Cl (space group Cmce) | rev-vdW-DF2 | mh* (harmonic average over directions): 3.667 m₀
orthorhombic C₆H₂Cl₂N₂O (space group P2₁2₁2₁, orthorhombic), on the lattice of C6H2Br2N2O | r2SCAN+rVV10 (remark: doubtful) | mh* (harmonic average over directions): 8.075 m₀
monoclinic Mg₂Cd₂HgTe₅ (space group Cm, monoclinic), +1% biaxial strain in the (001) plane | r²SCAN | mh* (harmonic average over directions): 0.296 m₀ | elastic strain energy: 0.992 meV atom⁻¹ | mean in-plane normal stress in the tension-positive convention: 0.489 GPa
trigonal Pb₃Zn₅S₈ (space group P3m1, trigonal) | r²SCAN (remark: doubtful: the gap is so narrow that the bands may be inverted) | mh* (harmonic average over directions): 0.539 m₀
monoclinic C₁₀H₂₄P₂O₄ (space group C2/m, monoclinic), at 2 GPa | DFT-LDA (remark: doubtful) | mh* (harmonic average over directions): 2.289 m₀
BaBiSbO6 (space group P312), on the lattice of BaBiAsO6 | PBEsol+D3(BJ) | mh* (harmonic average over directions): 2.565 m₀
monoclinic GeO₂ (space group C2/m, monoclinic) | HSE (remark: doubtful) | mh* (harmonic average over directions): 3.473 m₀
Ba2HgMoO6 (space group I4/m) | optB88-vdW (remark: doubtful) | mh* (harmonic average over directions): 0.737 m₀
tetragonal ZnY₂SnN₄ (space group I-42m, tetragonal) | r²SCAN | mh* (harmonic average over directions): 2.371 m₀
trigonal ZrSiC₂ (space group P3m1, trigonal) | r²SCAN | mh* (harmonic average over directions): 0.344 m₀
LiH3N3C3S3Cl (space group R3m) | r²SCAN | mh* (harmonic average over directions): 1.059 m₀
trigonal SrMoTeO₆ (space group P312, trigonal), on the lattice of SrMnTeO6 | MS-PBEl | mh* (harmonic average over directions): 2.678 m₀
monoclinic Hg₃PI₃ (space group Pm, monoclinic) | mBJ | mh* (harmonic average over directions): 0.591 m₀
InGaAl2P4 (space group R3m) | r²SCAN | mh* (harmonic average over directions): 0.325 m₀
CuAlSnSe4 (space group Imma) | HSE (remark: doubtful) | mh* (harmonic average over directions): 0.523 m₀
triclinic C₂H₈ClNOGe (space group P-1, triclinic), at 1.5 GPa | rev-vdW-DF2 | mh* (harmonic average over directions): 3.118 m₀